Simulation summary

InSb2Te4, sheet; HSE06+D3(BJ); vacuum work function 4.6 eV